With HSE06, we obtain for a $\mathrm{V_{Se}}^{0}$ center (next to 1 Cr and 2 Nb) in a sheet of NbCr$_{2}$Se$_{6}$ (cell size N$_{atoms}$ = 27) (remark: doubtful: this k-mesh is coarse for a metal) a work function φ of 5.7 eV.

With LDA, we obtain for the (10$\bar{1}$1) AgCu$_{2}$Al$_{4}$ surface in #166 (12.0 Å slab) a work function φ of 4.5 eV.

With r2SCAN+D3(BJ)+SOC, we obtain for the (100) TaIrZn$_{2}$ surface in #119 (6.3 Å slab) a work function φ of 4.7 eV.

Calculations on a $\mathrm{Ag_{Zn}}$ center in a sheet of ZnPS$_{3}$ (1 out of 6) with r²SCAN yield a work function φ of 6.2 eV.

Calculations on the (11$\bar{2}$0) La$_{2}$PdCuGe$_{2}$ surface in #187 (8.6 Å slab) with optB88-vdW yield a work function φ of 3.6 eV.

Calculations on the (100) Mg$_{3}$WRh$_{4}$ surface in #139 (4.3 Å slab) with HSE06 yield a work function φ of 4.0 eV.

Calculations on a (010) film of CrPt5 (about 12 Å thick, with Au for the outermost Pt) with PBEsol yield a work function φ of 5.0 eV.

Calculations on Nb substituting for Ta in a sheet of HfTaS3Se (1 in 6) with r2SCAN+rVV10 (remark: doubtful) yield a work function φ of 5.2 eV.

With r2SCAN+SOC, we obtain for the (100) La$_{3}$Cu surface in #62 (7.0 Å slab) a work function φ of 2.8 eV.

Calculations on the (101) Ti$_{2}$MoGe$_{2}$ surface in #127 (12.3 Å slab) with HSE06 yield a work function φ of 4.0 eV.

Calculations on a (101)-oriented slab of MoCr$_{8}$ (approximately 8 Å thick, {310} in cubic notation) with PBEsol yield a work function φ of 4.2 eV.

With AM05, we obtain for a (11$\bar{2}$0)-oriented slab of Zr$_{2}$Zn$_{2}$GaAl (roughly 8 Å in thickness, outermost Al sites occupied by Mg) a work function φ of 3.7 eV.